{"compound": "single Zr atom on freestanding graphene with a divacancy whose 4 edge carbons each bind a single H", "system": "at the transition state for passing through", "method": "r²SCAN+rVV10", "distance of the atom from the monolayer mid-plane [Å]": 0.14, "Zr Bader charge [e]": 1.73, "Hirshfeld magnetic moment of Zr [μB]": 0.00, "net spin moment [μB]": 0, "minimum Zr–C distance [Å]": 2.10, "minimum Zr–H distance [Å]": 2.14}
{"compound": "individual Au atom on a free-standing 1H-WS2 membrane with a single-atom W vacancy", "system": "where it lands", "method": "r²SCAN+rVV10", "remark": "this method missed its lab check", "distance of the atom from the monolayer mid-plane [Å]": 0.57}
{"compound": "one Ta atom on free-standing monolayer 1H-TaS2 with one Ta vacancy", "system": "where it lands", "method": "rev-vdW-DF2", "remark": "the same calculation in r2SCAN+rVV10 missed its lab check", "distance of the atom from the monolayer mid-plane [Å]": 0.00}
{"compound": "one Na atom on free-standing graphene with a single C vacancy, at 2% biaxial tension", "system": "at the transition state for passing through", "method": "r²SCAN+rVV10", "remark": "the saddle is unconfirmed", "distance of the atom from the monolayer mid-plane [Å]": 0.02, "Na Bader charge [e]": 0.81, "Hirshfeld magnetic moment of Na [μB]": 0.08, "net spin moment [μB]": 1, "minimum Na–C distance [Å]": 1.95, "E_def of the sheet [eV]": 3.06}
{"compound": "single Au atom on freestanding graphene with a divacancy whose 4 edge carbons each bind a single H", "system": "at the transition state for passing through", "method": "r²SCAN+rVV10", "distance of the atom from the monolayer mid-plane [Å]": 1.00, "Au Bader charge [e]": 0.25, "Hirshfeld magnetic moment of Au [μB]": 0.10, "net spin moment [μB]": 1, "minimum Au–C distance [Å]": 2.06, "E_def of the sheet [eV]": 3.97}
{"compound": "one Pb atom on free-standing graphene with a six-atom hole (one ring) whose 6 rim atoms each carry one H", "system": "at the transition state for passing through", "method": "r²SCAN+rVV10", "distance of the atom from the monolayer mid-plane [Å]": 0.01, "Pb Bader charge [e]": 0.63, "Hirshfeld magnetic moment of Pb [μB]": 0.00, "net spin moment [μB]": 0, "minimum Pb–H distance [Å]": 2.17, "minimum Pb–C distance [Å]": 2.40}
{"compound": "one Pt atom on suspended graphene with a tetravacancy of one C and its three nearest neighbours, mono-H-terminated at all 6 rim atoms", "system": "where it lands", "method": "r²SCAN+rVV10", "remark": "this method missed its lab check", "distance of the atom from the monolayer mid-plane [Å]": 0.99}
{"compound": "one He atom on free-standing graphene with a divacancy", "system": "in its physisorption well", "method": "r²SCAN+rVV10", "guest–midplane distance [Å]": 2.85, "lateral distance from the defect center [Å]": 0.07, "Bader charge q on the He atom [e]": -0.01, "shortest distance between the guest He and the C atoms of the sheet [Å]": 3.32, "maximum atomic displacement Δr_max within the membrane [Å]": 0.00, "total magnetic moment [μB]": 0.00}
{"compound": "Cu adatom on freestanding pristine 1H-MoS2 monolayer, biaxially stretched by 6%", "system": "at the transition state for passing through", "method": "r²SCAN+rVV10", "distance of the atom from the monolayer mid-plane [Å]": 0.00, "Cu Bader charge [e]": 0.34, "Hirshfeld magnetic moment of Cu [μB]": 0.09, "net spin moment [μB]": 1, "minimum Cu–Mo distance [Å]": 2.33, "minimum Cu–S distance [Å]": 2.44}
{"compound": "one Cd atom on suspended graphene with a tetravacancy of one C and its three nearest neighbours, mono-H-terminated at all 6 rim atoms", "system": "at the transition state for passing through", "method": "r²SCAN+rVV10", "distance of the atom from the monolayer mid-plane [Å]": 0.03, "Cd Bader charge [e]": 0.77, "Hirshfeld magnetic moment of Cd [μB]": 0.00, "net spin moment [μB]": 0, "minimum Cd–C distance [Å]": 2.20, "E_def of the sheet [eV]": 2.16}
{"compound": "one hafnium atom on an unsupported 1H-TaS2 monolayer with a pair of sulfur vacancies stacked directly above one another in the two faces", "system": "where it lands", "method": "rev-vdW-DF2", "remark": "the same calculation in r2SCAN+rVV10 missed its lab check", "distance of the atom from the monolayer mid-plane [Å]": 2.20}
{"compound": "one Cr adatom on freestanding monolayer h-BN with a single V_B, in-plane lattice expanded by 4% biaxially", "system": "at the transition state for passing through", "method": "r²SCAN+rVV10", "distance of the atom from the monolayer mid-plane [Å]": 0.00, "Cr Bader charge [e]": 1.49, "Hirshfeld magnetic moment of Cr [μB]": 2.79, "net spin moment [μB]": 3, "minimum Cr–N distance [Å]": 1.79, "E_def of the sheet [eV]": 0.38}
{"compound": "one Ti atom on unsupported monolayer h-BN with a di-vacancy defect", "system": "at the transition state for passing through", "method": "r²SCAN+rVV10", "distance of the atom from the monolayer mid-plane [Å]": 0.00, "Ti Bader charge [e]": 1.49, "Hirshfeld magnetic moment of Ti [μB]": 1.31, "net spin moment [μB]": 2, "minimum Ti–N distance [Å]": 1.87, "minimum Ti–B distance [Å]": 2.24}
{"compound": "one Ru atom on a free-standing pristine MoTe2 monolayer with the trigonal prismatic 1H structure", "system": "at the transition state for passing through", "method": "r²SCAN+rVV10", "distance of the atom from the monolayer mid-plane [Å]": 2.21, "Ru Bader charge [e]": -0.23, "Hirshfeld magnetic moment of Ru [μB]": 0.97, "net spin moment [μB]": 2, "minimum Ru–Mo distance [Å]": 2.33, "minimum Ru–Te distance [Å]": 2.48}
{"compound": "Mg/1H-MoSe2 free-standing monolayer with a four-Se vacancy cluster made of two adjacent empty columns (one Mg atom)", "system": "at the transition state for passing through", "method": "r²SCAN+rVV10", "distance of the atom from the monolayer mid-plane [Å]": 0.00, "Mg Bader charge [e]": 1.51, "Hirshfeld magnetic moment of Mg [μB]": 0.18, "net spin moment [μB]": 2, "minimum Mg–Mo distance [Å]": 2.52, "minimum Mg–Se distance [Å]": 2.80}
{"compound": "single Mo adatom on free-standing graphene containing a reconstructed V2(555-777) divacancy", "system": "where it lands", "method": "r²SCAN+rVV10", "remark": "this method missed its lab check", "distance of the atom from the monolayer mid-plane [Å]": 1.80}
{"compound": "single Fe atom on defective monolayer h-BN (free-standing, 4-atom vacancy: one B and its three first neighbours)", "system": "where it lands", "method": "r²SCAN+rVV10", "remark": "this method missed its lab check", "distance of the atom from the monolayer mid-plane [Å]": 0.00}
{"compound": "single Mo atom on freestanding pristine monolayer ZrS2 in the 1T phase", "system": "where it lands", "method": "r²SCAN+rVV10", "remark": "this method missed its lab check", "distance of the atom from the monolayer mid-plane [Å]": 2.19}
{"compound": "In adatom on freestanding 1H-MoS2 (monolayer) with one Mo atom substituted by Nb", "system": "where it lands", "method": "r²SCAN+rVV10", "remark": "this method missed its lab check", "distance of the atom from the monolayer mid-plane [Å]": 3.70}
{"compound": "one chromium atom on an unsupported 1T-PtSe2 monolayer with two selenium vacancies, one on each side, at the closest possible distance", "system": "at the transition state for passing through", "method": "r²SCAN+rVV10", "distance of the atom from the monolayer mid-plane [Å]": 1.45, "Cr Bader charge [e]": 0.98, "Hirshfeld magnetic moment of Cr [μB]": 3.99, "net spin moment [μB]": 4, "minimum Cr–Pt distance [Å]": 2.44, "E_def of the sheet [eV]": 1.22}
{"compound": "single Cs atom on unsupported graphene with a six-carbon hole (one ring) functionalized with F, one per rim atom on all 6 rim atoms", "system": "where it lands", "method": "r²SCAN+rVV10", "remark": "this method missed its lab check", "distance of the atom from the monolayer mid-plane [Å]": 2.77}
{"compound": "single Li atom on unsupported 1H-phase WS2 monolayer with a pore left by removing one W and its full shell of six S", "system": "where it lands", "method": "r²SCAN+rVV10", "remark": "this method missed its lab check", "distance of the atom from the monolayer mid-plane [Å]": 0.62}
{"compound": "one Au atom on a free-standing pristine MoTe2 monolayer with the trigonal prismatic 1H structure", "system": "where it lands", "method": "r²SCAN+rVV10", "remark": "this method missed its lab check", "distance of the atom from the monolayer mid-plane [Å]": 3.78}
{"compound": "one Y atom on free-standing graphene with a divacancy whose 4 rim atoms are alternately substituted by N and O", "system": "at the transition state for passing through", "method": "r²SCAN+rVV10", "distance of the atom from the monolayer mid-plane [Å]": 1.05, "Y Bader charge [e]": 2.09, "Hirshfeld magnetic moment of Y [μB]": 0.05, "net spin moment [μB]": 1, "minimum Y–O distance [Å]": 2.15, "minimum Y–N distance [Å]": 2.20}
{"compound": "single Cr atom on free-standing graphene with a C monovacancy whose 3 edge atoms are substituted by N", "system": "where it lands", "method": "r²SCAN+rVV10", "remark": "this method missed its lab check", "distance of the atom from the monolayer mid-plane [Å]": 1.30}
{"compound": "one Au atom on free-standing monolayer 1H-MoS2 with Nb in place of one Mo", "system": "at the transition state for passing through", "method": "r²SCAN+rVV10", "distance of the atom from the monolayer mid-plane [Å]": 0.00, "Au Bader charge [e]": -0.16, "Hirshfeld magnetic moment of Au [μB]": 0.00, "net spin moment [μB]": 0, "minimum Au–S distance [Å]": 2.35, "minimum Au–Mo distance [Å]": 2.44}
{"compound": "Ag adatom on free-standing single-layer 1H-MoS2 containing three empty S columns about one ring", "system": "where it lands", "method": "r²SCAN+rVV10", "remark": "this method missed its lab check", "distance of the atom from the monolayer mid-plane [Å]": 2.10}
{"compound": "one Li atom on free-standing monolayer 1H-WSe2 with two Se vacancies, one in each face and as close as they can be", "system": "at the transition state for passing through", "method": "r²SCAN+rVV10", "remark": "the path crosses beside the opening", "distance of the atom from the monolayer mid-plane [Å]": 0.35, "Li Bader charge [e]": 0.80, "Hirshfeld magnetic moment of Li [μB]": 0.04, "net spin moment [μB]": 1, "minimum Li–W distance [Å]": 2.27, "minimum Li–Se distance [Å]": 2.31}
{"compound": "single Mg atom on free-standing graphene with a C monovacancy whose 3 edge atoms are substituted by N", "system": "at the transition state for passing through", "method": "r²SCAN+rVV10", "distance of the atom from the monolayer mid-plane [Å]": 0.05, "Mg Bader charge [e]": 1.70, "Hirshfeld magnetic moment of Mg [μB]": 0.00, "net spin moment [μB]": 0, "minimum Mg–N distance [Å]": 1.79, "E_def of the sheet [eV]": 2.02}
{"compound": "Pd adatom on freestanding pristine 1H-WSe2 monolayer, biaxially stretched by 2%", "system": "where it lands", "method": "r²SCAN+rVV10", "remark": "this method missed its lab check", "distance of the atom from the monolayer mid-plane [Å]": 2.86}
{"compound": "one Sc atom on free-standing graphene with a four-atom hole (one C and its three neighbours)", "system": "at the transition state for passing through", "method": "r²SCAN+rVV10", "distance of the atom from the monolayer mid-plane [Å]": 0.67, "Sc Bader charge [e]": 1.49, "Hirshfeld magnetic moment of Sc [μB]": 0.79, "net spin moment [μB]": 1, "minimum Sc–C distance [Å]": 2.30, "E_def of the sheet [eV]": 0.42}
{"compound": "one manganese atom on an unsupported 1H-MoTe2 monolayer with a pair of tellurium vacancies stacked directly above one another in the two faces", "system": "at its deepest site", "method": "r²SCAN+rVV10", "distance of the atom from the monolayer mid-plane [Å]": 1.92, "Mn Bader charge [e]": 0.52, "Hirshfeld magnetic moment of Mn [μB]": 3.97, "net spin moment [μB]": 3, "minimum Mn–Mo distance [Å]": 2.59}